## SrVAsO6 (P312)
PET-MAD-S 1.6 (machine-learned potential) results
second-order elastic constant C44: 43.15 GPa
Poisson's ratio from the Hill-averaged bulk and shear moduli: 0.315
longitudinal wave velocity of the polycrystalline aggregate: 6.380 km/s
polycrystalline shear wave velocity: 3.315 km/s
Debye temperature from elastic constants: 474.3 K

## SrBiFeZrO6 (R3)
PBEsol results
remark: not the ground state
second-order elastic constant C44: 54.44 GPa
maximum spin magnetic moment on a single atom: 3.886 μB
Poisson's ratio from the Hill-averaged bulk and shear moduli: 0.309
longitudinal wave velocity of the polycrystalline aggregate: 5.470 km/s
polycrystalline shear wave velocity: 2.875 km/s
Debye temperature from elastic constants: 406.0 K

## CoPtNi3Al3 (P4mm)
MACE-MPA-0 (machine-learned potential) results
second-order elastic constant C44: 118.0 GPa
Poisson's ratio from the Hill-averaged bulk and shear moduli: 0.330
longitudinal wave velocity of the polycrystalline aggregate: 5.608 km/s
polycrystalline shear wave velocity: 2.826 km/s
Debye temperature from elastic constants: 409.7 K

## BeCo2Si (P4/mmm)
PET-OMat-S (machine-learned potential) results
second-order elastic constant C44: 138.9 GPa
Poisson's ratio from the Hill-averaged bulk and shear moduli: 0.280
longitudinal wave velocity of the polycrystalline aggregate: 7.386 km/s
polycrystalline shear wave velocity: 4.083 km/s
Debye temperature from elastic constants: 636.7 K

## La2Rh3Zn (R-3m)
PET-MAD-S 1.6 (machine-learned potential) results
second-order elastic constant C44: 21.94 GPa
Poisson's ratio from the Hill-averaged bulk and shear moduli: 0.363
longitudinal wave velocity of the polycrystalline aggregate: 4.012 km/s
polycrystalline shear wave velocity: 1.861 km/s
Debye temperature from elastic constants: 234.2 K

## Ga6N4PAs (P3m1)
SevenNet-0 (machine-learned potential) results
remark: doubtful: it relaxed to a cell whose proportions differ from the given one's by over 8%
second-order elastic constant C44: 35.59 GPa
Poisson's ratio from the Hill-averaged bulk and shear moduli: 0.355
empirically predicted hardness H_V: 5.297 GPa
longitudinal wave velocity of the polycrystalline aggregate: 5.310 km/s
polycrystalline shear wave velocity: 2.519 km/s
Debye temperature from elastic constants: 345.8 K

## CdGaAsSe (R3m)
vdW-DF2 results
second-order elastic constant C44: 18.25 GPa
Poisson's ratio from the Hill-averaged bulk and shear moduli: 0.278
longitudinal wave velocity of the polycrystalline aggregate: 3.757 km/s
polycrystalline shear wave velocity: 2.082 km/s
Debye temperature from elastic constants: 224.7 K

## Ti6IrCo (I4/mmm)
MACE-MPA-0 (machine-learned potential) results
second-order elastic constant C44: 73.98 GPa
Poisson's ratio from the Hill-averaged bulk and shear moduli: 0.340
longitudinal wave velocity of the polycrystalline aggregate: 5.581 km/s
polycrystalline shear wave velocity: 2.750 km/s
Debye temperature from elastic constants: 367.9 K

## MgCd4S3Se2 (R3m)
MACE-MPA-0 (machine-learned potential) results
second-order elastic constant C44: 12.06 GPa
Poisson's ratio from the Hill-averaged bulk and shear moduli: 0.364
longitudinal wave velocity of the polycrystalline aggregate: 3.827 km/s
polycrystalline shear wave velocity: 1.772 km/s
Debye temperature from elastic constants: 197.7 K

## Ca2ZrPt7P3 (I-4m2)
SevenNet-l3i5 (machine-learned potential) results
second-order elastic constant C44: 30.63 GPa
Poisson's ratio from the Hill-averaged bulk and shear moduli: 0.403
longitudinal wave velocity of the polycrystalline aggregate: 4.015 km/s
polycrystalline shear wave velocity: 1.619 km/s
Debye temperature from elastic constants: 209.8 K

## CuAlS2 (P4_2/m), at the lattice parameters of CuAlSe2
PET-OMat-S (machine-learned potential) results
second-order elastic constant C44: 5.15 GPa
Poisson's ratio from the Hill-averaged bulk and shear moduli: 0.037
longitudinal wave velocity of the polycrystalline aggregate: 2.449 km/s
polycrystalline shear wave velocity: 1.698 km/s
Debye temperature from elastic constants: 182.0 K

## Ca3SbBrCl2 (P4/mmm)
PET-MAD-S 1.6+D3(BJ) (machine-learned potential) results
second-order elastic constant C44: 17.76 GPa
Poisson's ratio from the Hill-averaged bulk and shear moduli: 0.214
longitudinal wave velocity of the polycrystalline aggregate: 4.635 km/s
polycrystalline shear wave velocity: 2.796 km/s
Debye temperature from elastic constants: 295.6 K

## Fe6Co2PdNi (P4mm)
MACE-MPA-0 (machine-learned potential) results
second-order elastic constant C44: 119.1 GPa
Poisson's ratio from the Hill-averaged bulk and shear moduli: 0.326
longitudinal wave velocity of the polycrystalline aggregate: 5.828 km/s
polycrystalline shear wave velocity: 2.962 km/s
Debye temperature from elastic constants: 429.0 K

## TaRe2Ga (P4/mmm)
PET-OMat-S (machine-learned potential) results
second-order elastic constant C44: 140.1 GPa
Poisson's ratio from the Hill-averaged bulk and shear moduli: 0.348
longitudinal wave velocity of the polycrystalline aggregate: 4.626 km/s
polycrystalline shear wave velocity: 2.235 km/s
Debye temperature from elastic constants: 299.3 K

## LiCd2AlSe4 (I-4)
PET-MAD-S 1.6 (machine-learned potential) results
second-order elastic constant C44: 24.69 GPa
Poisson's ratio from the Hill-averaged bulk and shear moduli: 0.315
longitudinal wave velocity of the polycrystalline aggregate: 3.831 km/s
polycrystalline shear wave velocity: 1.991 km/s
Debye temperature from elastic constants: 225.0 K

## MgZnSe2 (P3m1)
PET-MAD-S 1.6 (machine-learned potential) results
second-order elastic constant C44: 17.62 GPa
Poisson's ratio from the Hill-averaged bulk and shear moduli: 0.320
longitudinal wave velocity of the polycrystalline aggregate: 4.408 km/s
polycrystalline shear wave velocity: 2.268 km/s
Debye temperature from elastic constants: 260.2 K

## Mn2Zr2CSi2 (I4/mmm)
HSEsol results
remark: doubtful
second-order elastic constant C44: 66.16 GPa
Poisson's ratio from the Hill-averaged bulk and shear moduli: 0.175
longitudinal wave velocity of the polycrystalline aggregate: 6.575 km/s
polycrystalline shear wave velocity: 4.126 km/s
Debye temperature from elastic constants: 548.6 K

## Li2MnGeSe4 (I-42m)
r²SCAN results
second-order elastic constant C44: 18.02 GPa
maximum spin magnetic moment on a single atom: 4.451 μB
Poisson's ratio from the Hill-averaged bulk and shear moduli: 0.318
longitudinal wave velocity of the polycrystalline aggregate: 3.868 km/s
polycrystalline shear wave velocity: 1.997 km/s
Debye temperature from elastic constants: 231.6 K

## Pb2Si7C (R3m)
PET-OMat-S (machine-learned potential) results
second-order elastic constant C44: 34.52 GPa
Poisson's ratio from the Hill-averaged bulk and shear moduli: 0.261
longitudinal wave velocity of the polycrystalline aggregate: 5.094 km/s
polycrystalline shear wave velocity: 2.896 km/s
Debye temperature from elastic constants: 342.8 K

## KMg4As3 (R-3m)
MACE-MPA-0 (machine-learned potential) results
second-order elastic constant C44: 14.68 GPa
Poisson's ratio from the Hill-averaged bulk and shear moduli: 0.279
longitudinal wave velocity of the polycrystalline aggregate: 4.372 km/s
polycrystalline shear wave velocity: 2.423 km/s
Debye temperature from elastic constants: 271.8 K

## ZrRuCoIn (F-43m)
PBEsol results
second-order elastic constant C44: 92.06 GPa
Poisson's ratio from the Hill-averaged bulk and shear moduli: 0.298
longitudinal wave velocity of the polycrystalline aggregate: 5.559 km/s
polycrystalline shear wave velocity: 2.983 km/s
Debye temperature from elastic constants: 396.5 K

## BaScTe2F (P4/mmm)
PET-MAD-S 1.6 (machine-learned potential) results
second-order elastic constant C44: 26.42 GPa
Poisson's ratio from the Hill-averaged bulk and shear moduli: 0.239
longitudinal wave velocity of the polycrystalline aggregate: 4.301 km/s
polycrystalline shear wave velocity: 2.518 km/s
Debye temperature from elastic constants: 271.8 K

## Ga5N4Sb (R3m)
PET-MAD-S 1.6 (machine-learned potential) results
second-order elastic constant C44: 12.05 GPa
Poisson's ratio from the Hill-averaged bulk and shear moduli: 0.324

## Al5P2As3 (I-4m2)
GFN1-xTB (tight binding) results
second-order elastic constant C44: 41.91 GPa
Poisson's ratio from the Hill-averaged bulk and shear moduli: 0.301
empirically predicted hardness H_V: 4.765 GPa
longitudinal wave velocity of the polycrystalline aggregate: 5.839 km/s
polycrystalline shear wave velocity: 3.115 km/s
Debye temperature from elastic constants: 372.4 K